harmonic transition-state theory on RPBE//rev-vdW-DF2 predicts that the reaction TiF4* → TiF3* + F* on Al-terminated γ-TiAl(110) precovered with 8.8 H per nm² (A = 1.37 nm²) (remark: may be too fast, as any rise to the separated fragments isn't counted) has a 200 °C forward rate constant, log10(k/s⁻¹) of 1.9, a 300 °C forward rate constant, log10(k/s⁻¹) of 3.9, a 400 °C forward rate constant, log10(k/s⁻¹) of 5.3 and a log10 of the reactive sticking probability at 300 °C, assuming no blocking by the layer of 0.0. harmonic transition-state theory on optB88-vdW//rev-vdW-DF2 predicts that the reaction Al(CH3CH(CH2)CH3)Cl* → AlCl* + CH3CH(CH2)CH3* on Al/Cu-terminated θ-CuAl2(101) (remark: the same calculation in rev-vdW-DF2 missed its lab check on barriers) has a 200 °C forward rate constant, log10(k/s⁻¹) of 4.8, a 300 °C forward rate constant, log10(k/s⁻¹) of 6.2, a 400 °C forward rate constant, log10(k/s⁻¹) of 7.1 and a log10(k_rev/s⁻¹) at 300 °C, per site at unit coverages of 7.4. harmonic transition-state theory on optB88-vdW//rev-vdW-DF2 predicts that the surface reaction CH3CH2OH_ads → CH3CH2O_ads + H_ads on Ir(111) with 2.9 × 10¹⁴ cm⁻² of preadsorbed CH2CHCH2 (A = 1.03 nm²) (remark: the same calculation in rev-vdW-DF2 missed its lab check on clean surfaces' barriers) has a 200 °C forward rate constant, log10(k/s⁻¹) of 5.7, a 300 °C forward rate constant, log10(k/s⁻¹) of 6.7 and a 400 °C forward rate constant, log10(k/s⁻¹) of 7.5. harmonic transition-state theory on optB88-vdW//rev-vdW-DF2 gives the surface reaction SiH2CH3* → CH3* + SiH2* on tetragonal MoSi2(110) (Mo/Si termination) (remark: the same calculation in rev-vdW-DF2 missed its lab check on barriers) a 200 °C forward rate constant, log10(k/s⁻¹) of 0.9, a 300 °C forward rate constant, log10(k/s⁻¹) of 3.0, a 400 °C forward rate constant, log10(k/s⁻¹) of 4.5 and a log10(k_rev/s⁻¹) at 300 °C, per site at unit coverages of 5.7. harmonic transition-state theory on r²SCAN+rVV10//rev-vdW-DF2 gives the reaction H2* → 2 H* on Si-terminated MnP-type RhSi(011) (axes b < a < c) precovered with 12.6 Si per nm² (1.58 nm² cell) (remark: the same calculation in rev-vdW-DF2 missed its lab check on clean surfaces' barriers; the search may have missed a lower arrangement of the layer) a 200 °C forward rate constant, log10(k/s⁻¹) of 3.5, a 300 °C forward rate constant, log10(k/s⁻¹) of 4.4, a 400 °C forward rate constant, log10(k/s⁻¹) of 5.1, a log10(k_rev/s⁻¹) at 300 °C, per site at unit coverages of 0.6 and a log10 of the reactive sticking coefficient at 300 °C of -6.5. harmonic transition-state theory on RPBE//rev-vdW-DF2 predicts that the reaction Ni(dmap)2* → Ni(dmap)* + dmap* on Ni/Si-terminated NiSi(111) precovered with 10.4 O per nm² (1.54 nm² cell, dmap: 1-dimethylamino-2-propoxide) (remark: the surface itself rearranges; the layer rearranges into a lower form than its reference; an adsorbed state may be short-lived; the layer has a lower arrangement that the search missed; the barrier may be far too high, as the path may not begin at the reactant's lowest pose; counts from the reactant's rearranged layer; the top may be too high, as its layer is in a higher form than the reactant's; may include a further rebuilding of the surface; a lower path may have been missed) has a 200 °C forward rate constant, log10(k/s⁻¹) of -7.9, a 300 °C forward rate constant, log10(k/s⁻¹) of -4.2 and a 400 °C forward rate constant, log10(k/s⁻¹) of -1.6. harmonic transition-state theory on optB88-vdW//rev-vdW-DF2 gives the reaction Rh(C2H4)2(Cp)* → Rh(cyclo[CCHCHCHCH])(C2H4)2* + H* on Rh(211) precovered with 11.2 H per nm² (A = 1.78 nm²) (remark: the same calculation in rev-vdW-DF2 missed its lab check on clean surfaces' barriers; an adsorbate's ring lies on the surface, and has nearly left its metal; an adsorbed state may be short-lived; may be too fast, as any rise to the separated fragments isn't counted) a 200 °C forward rate constant, log10(k/s⁻¹) of 5.9, a 300 °C forward rate constant, log10(k/s⁻¹) of 7.1 and a 400 °C forward rate constant, log10(k/s⁻¹) of 8.0. harmonic transition-state theory on optB88-vdW//rev-vdW-DF2 gives the elementary step CoI* → Co* + I* on Co/Si-terminated CoSi2(110) (remark: the same calculation in rev-vdW-DF2 missed its lab check on barriers) a 200 °C forward rate constant, log10(k/s⁻¹) of 9.8, a 300 °C forward rate constant, log10(k/s⁻¹) of 10.2, a 400 °C forward rate constant, log10(k/s⁻¹) of 10.5 and a log10(k_rev/s⁻¹) at 300 °C, per site at unit coverages of 8.5. harmonic transition-state theory on rev-vdW-DF2 predicts that HCHO* → CH2* + O* on Si/Ti-terminated Ti5Si3(0001) (remark: this method missed its lab check on barriers; the program warned about an electronic state) has a 200 °C forward rate constant, log10(k/s⁻¹) of 7.8, a 300 °C forward rate constant, log10(k/s⁻¹) of 8.8, a 400 °C forward rate constant, log10(k/s⁻¹) of 9.4 and a log10 of the reactive sticking coefficient at 300 °C of 0.0. harmonic transition-state theory on r²SCAN+rVV10//rev-vdW-DF2 gives the reaction cyclo[C(CH)CCHCHCH]* → cyclo[C(CH)CCCHCH]* + H* on Al-terminated Ni2Al3(10-11) (remark: the same calculation in rev-vdW-DF2 missed its lab check on barriers) a 200 °C forward rate constant, log10(k/s⁻¹) of -0.4, a 300 °C forward rate constant, log10(k/s⁻¹) of 1.9, a 400 °C forward rate constant, log10(k/s⁻¹) of 3.6 and a log10(k_rev/s⁻¹) at 300 °C, per site at unit coverages of 1.3. harmonic transition-state theory on r²SCAN+rVV10//rev-vdW-DF2 gives the reaction SiBrI* → SiBr* + I* on Sc/Si-terminated ScSi(010) (axes c < a < b) (remark: the same calculation in rev-vdW-DF2 missed its lab check on barriers; no saddle was found on the path; further bonds break past the saddle) a 200 °C forward rate constant, log10(k/s⁻¹) of 11.1, a 300 °C forward rate constant, log10(k/s⁻¹) of 11.5 and a 400 °C forward rate constant, log10(k/s⁻¹) of 11.8. harmonic transition-state theory on r²SCAN+rVV10//rev-vdW-DF2 predicts that the reaction Al(N(CH3)2)(acac)* → Al(acac)* + N(CH3)2* on Al-terminated NiAl(100) (acac: acetylacetonate) (remark: the same calculation in rev-vdW-DF2 missed its lab check on barriers) has a 200 °C forward rate constant, log10(k/s⁻¹) of 1.3, a 300 °C forward rate constant, log10(k/s⁻¹) of 3.3, a 400 °C forward rate constant, log10(k/s⁻¹) of 4.7 and a log10(k_rev/s⁻¹) at 300 °C, per site at unit coverages of 7.1. harmonic transition-state theory on optB88-vdW//rev-vdW-DF2 gives HCHO* → HCO* + H* on Mo(110) already carrying 6.2 × 10¹⁴ I adatoms/cm² (A = 1.12 nm²) (remark: the same calculation in rev-vdW-DF2 missed its lab check on clean surfaces' barriers) a 200 °C forward rate constant, log10(k/s⁻¹) of 9.5, a 300 °C forward rate constant, log10(k/s⁻¹) of 10.1, a 400 °C forward rate constant, log10(k/s⁻¹) of 10.6 and a log10(k_rev/s⁻¹) at 300 °C, per site at unit coverages of 4.6. harmonic transition-state theory on rev-vdW-DF2 gives the reaction MoO* → Mo* + O* on Si-terminated Mo3Si(110) precovered with 14.8 Si per nm² (1.35 nm² cell) (remark: this method missed its lab check on clean surfaces' barriers; the surface itself rearranges; an adsorbed state may be short-lived; the layer has a lower arrangement that the search missed; the barrier may be too high, as the path starts above the reactants' lowest state; the saddle has no imaginary mode on a rigid slab; a lower path, on which other bonds change too, may exist) a 200 °C forward rate constant, log10(k/s⁻¹) of 5.4, a 300 °C forward rate constant, log10(k/s⁻¹) of 6.7 and a 400 °C forward rate constant, log10(k/s⁻¹) of 7.6. harmonic transition-state theory on RPBE//rev-vdW-DF2 gives the reaction CHCHCHCHCCH* → CHCCHCHCHC* + H* on Cu(111) a 200 °C forward rate constant, log10(k/s⁻¹) of 10.4, a 300 °C forward rate constant, log10(k/s⁻¹) of 10.9, a 400 °C forward rate constant, log10(k/s⁻¹) of 11.2 and a log10(k_rev/s⁻¹) at 300 °C, per site at unit coverages of 7.9. harmonic transition-state theory on r²SCAN+rVV10//rev-vdW-DF2 predicts that PtF6(ads) → PtF5(ads) + F(ads) on the Pt(111) surface (remark: the same calculation in rev-vdW-DF2 missed its lab check on barriers) has a 200 °C forward rate constant, log10(k/s⁻¹) of 3.4, a 300 °C forward rate constant, log10(k/s⁻¹) of 5.1, a 400 °C forward rate constant, log10(k/s⁻¹) of 6.4, a log10(k_rev/s⁻¹) at 300 °C, per site at unit coverages of 1.3 and a log10 of the reactive sticking coefficient at 300 °C of 0.0.